DFT results

## Ti2VMo2, (0001) film, about 14 Å thick (on the ordered crystal's own axes), with Hf for the outermost Ti
LDA results
DOS near E_F (about ±0.2 eV): 1.149 states/eV per atom

## Y1 Zn2 Zr1(110) surface (P4/mmm, tetragonal), 4.8 Å thin film
PBEsol results
DOS near E_F (about ±0.2 eV): 1.355 states/eV per atom

## S1 Zr3 (I-4, tetragonal)
LDA results
remark: doubtful: it includes the strain energy of another functional's geometry
enthalpy of formation: -1.0 eV per atom

## AgZn2GaS4 (I-42m), (100) surface, 13.7 Å film
HISS results
conduction band minimum below the vacuum level: 4.4 eV

## La3 Sb4 Y1 (Cmmm, orthorhombic), Zr at the Y position, 1-in-4 replacement
r2SCAN results
DOS near E_F (about ±0.4 eV): 0.173 states/eV per atom

## Nb1 Pt2 (Immm, orthorhombic), Cr at the Nb position, 1-in-9 replacement
PBEsol results
energy of substitution: 1.6 eV

## As2 Cs2 In2 O1 (C2/m, monoclinic)
SCAN results
conduction-band effective mass: 0.18 mₑ

## YbIr (Pm-3m)
PET-OMat-S (machine-learned potential) results
enthalpy of formation: -0.9 eV per atom

## Hg1 Na2 Se2(110) surface (I4/mmm, tetragonal), 9.0 Å thin film
r2SCAN results
surface energy σ: 0.2 J m-2

## Ag4 Mg2 Sr1(100) surface (I4/mmm, tetragonal), 14.3 Å thin film
r2SCAN results
surface energy σ: 1.0 J m-2

## Bi1 Hf2 Sb1 Ti2(100) surface (I4mm, tetragonal), 7.9 Å thin film
vdW-DF3-opt1 results
DOS near E_F (about ±0.2 eV): 1.263 states/eV per atom

## Al1 Hf6 Mo1 (C2/m, monoclinic), neutral Hf-on-Al antisite, 32-atom simulation cell, with respect to the elemental phases
mBEEF results
remark: doubtful: it includes the strain energy of another functional's geometry
formation energy: 2.2 eV

## Cr1 Rh2(0001) surface (P63/mmc, hexagonal), 6.4 Å thin film
PET-OMat-S (machine-learned potential) results
surface energy σ: 1.6 J m-2

## Be1 Te1 (R-3m, rhombohedral), As at the Te position, 1-in-26 replacement
TM results
computed largest energy gap near the Fermi level: 1.746 eV
computed energy gap between occupied and unoccupied states: 0.000 eV
experiment: undoped Be1 Te1 (zinc blende, F-43m): band gap = 2.8 eV (300 K, indirect, optical reflection)

## Y5InTe4, (001) film, about 9 Å thick (on the ordered crystal's own axes), with Al for the outermost In
HSE06 results
E_vac − E_F: 3.1 eV

## Co1 Ni3 Pd2 Sn8 (P1, triclinic)
HSE06 results
DOS near E_F (about ±0.4 eV): 0.351 states/eV per atom
PdNi2Sn4–PdCo2Sn4 mixing energy (C2/m endmembers as reference): 0.507 meV per atom